First-principles data

Crystal  Case  Theory  Remark  E_a relative to separately adsorbed reactants [eV]
the reaction Rh(acac)(cod)* + H* → Rh(cod)* + Hacac* on Rh(111) precovered with 10.2 H per nm²  1.57 nm² cell, Hacac: acetylacetone (enol), acac: acetylacetonate, cod: 1,5-cyclooctadiene  r2SCAN+rVV10//rev-vdW-DF2  the same calculation in rev-vdW-DF2 missed its lab check on clean surfaces' barriers; the barrier may be too low, as DFT didn't follow the whole path; DFT didn't follow the whole path; the slab's lower magnetic state isn't used  1.48